Computed values

| crystal | symmetry | case | method | remark | result | measured |
|---|---|---|---|---|---|---|
| Ta6VFe | I4/mmm | (100) surface, 11.2 Å film | HSE06 | - | theoretical band gap Eg 0.00 eV | - |
| LiAlO2 | I41/amd | (110) surface, 6.9 Å film | LAK | doubtful: it includes the strain energy of another functional's geometry | surface energy 2.23 J m⁻² | - |
| ordered Sc4SnSe1.5S1.5 | C2/m, no. 12 | - | r²SCAN | - | formation energy from the elements -1.61 eV atom⁻¹ | - |
| RbK2P | Fm-3m | Bi substituting for P, 1 in 8 | HSE06 | - | theoretical widest band gap in the vicinity of the Fermi level 1.481 eV; theoretical energy separation between the highest filled and lowest empty states 1.481 eV | - |
| ZnPdYGe2 | I-4m2, no. 119 | Cu dopant on a Pd site, 1 in 5 | HSE06 | - | substitution energy E_sub 1.31 eV | - |
| ordered Zr0.8Ti0.2N | I4/m, no. 87 | - | MACE-MPA-0 (machine-learned potential) | - | isotropic shear modulus μ (Hill approximation) 129.0 GPa; Hill-averaged Young's modulus 330.8 GPa; elastic stiffness constant C11 453.4 GPa; elastic stiffness constant C12 162.0 GPa; elastic stiffness constant C13 142.8 GPa; elastic stiffness constant C33 478.7 GPa | - |
| FeCrY2 | R3m, no. 160 | vanadium dopant on a Cr site, 1 in 7 | r2SCAN+rVV10 | - | electronic density of states near the Fermi level (within about 0.4 eV) 1.083 states/eV per atom | - |
| CuFrAs (110) surface | C2/m, no. 12 | 11.9 Å film | r2SCAN+SOC | - | ionisation energy 3.80 eV | - |
| β-molybdenum diboride | R-3m, no. 166 | Ni dopant on a Mo site, 1 in 8 | MACE-MPA-0 (machine-learned potential) | - | substitution energy E_sub 1.41 eV | - |
| Al2Sc (11-20) surface | P6/mmm, no. 191 | 11.1 Å film | WC | - | theoretical band gap Eg 0.00 eV | bulk Al2Sc (C15 (Cu2Mg type), Fd-3m): band gap = 0 eV (a metal, no gap) |
| L12 InPt3 (111) surface | Pm-3m, no. 221 | 11.5 Å film | r²SCAN | - | average nearest-neighbor distance 2.796 Å; film thickness measured between the outermost atomic centers 9.552 Å; shortest interatomic contact 2.778 Å | - |
| Sn2GaNiO6 | R3, no. 146 | - | HSE06 | - | theoretical band gap Eg 0.00 eV | - |
| MoTa2O6 | C2/m, no. 12 | - | HSE06 | - | net magnetization 0.44 μ_B/atom | - |
| Al2AgAu2Mg (10-10) surface | P-3m1, no. 164 | 7.8 Å film | N12 | - | work function 4.21 eV | - |
| In5AlN3As3 | Cm | Se substituting for As (site 2 of 3), 1 in 9 | mBEEF | doubtful: it includes the strain energy of another functional's geometry | substitution energy E_sub -0.50 eV | - |
| In3ZnSr4 (110) surface | P4/mmm, no. 123 | 5.6 Å film | LDA | doubtful: it includes the strain energy of another functional's geometry | surface energy 0.73 J m⁻² | - |
| TaOI2 | - | neutral Ta vacancy in a sheet, 32-atom cell | r²SCAN | - | maximum local spin moment 0.113 Bohr magnetons | - |
| FeLaGe2 | P2_1/m, no. 11 | - | r2SCAN+rVV10 | - | electronic density of states near the Fermi level (within about 0.4 eV) 0.543 states/eV per atom | - |
| fluorite calcium difluoride | - | Ni dopant on a Ca site, 1 in 8 | r²SCAN | - | total spin moment ms of the cell 2 Bohr magnetons; maximum local spin moment 1.789 Bohr magnetons | - |
| ZrTiN | Pmmn | Hf substituting for Zr, 12.5% Hf | HISS | - | electronic density of states near the Fermi level (within about 0.4 eV) 0.483 states/eV per atom | - |
| SnTeS4 | C2/m, no. 12 | sheet, 2 layers | rVV10 | - | ionisation energy 6.17 eV | - |
| V3TiC2AsP | Cm, no. 8 | - | PBEsol+DMFT | - | max. long-lived d moment (PM state) 0.120 Bohr magnetons; largest instantaneous d-electron local moment 1.781 Bohr magnetons; ratio of the quasiparticle effective mass to the band mass 1.177 | - |
| L-Mg2NF | - | As dopant on a N site, 1 in 10 | HSE06 | - | a-axis lattice constant 4.252 Å; lattice parameter c 10.30 Å; mean dopant–neighbour distance over the 6 closest atoms 2.439 Å; change in cell volume per atom 6.481 % | - |
| InSc2Cd | C2/m, no. 12 | - | r²SCAN | - | electronic density of states near the Fermi level (within about 0.4 eV) 0.713 states/eV per atom; isotropic shear modulus μ (Hill approximation) 33.79 GPa; Hill-averaged Young's modulus 88.01 GPa; Hill-averaged Poisson ratio 0.302; polycrystalline longitudinal sound velocity 4.470 km/s; transverse acoustic velocity vT in polycrystalline form 2.380 km/s | - |